r²SCAN predicts that Zn at the Σ5 (310)[001] symmetric tilt grain boundary in fcc Cu (1.24 solute atoms per nm²) (remark: this method missed its lab check) has a lowest segregation energy E_seg,min with respect to the most stable solute site in bulk Cu (negative if bound) of -0.18 eV.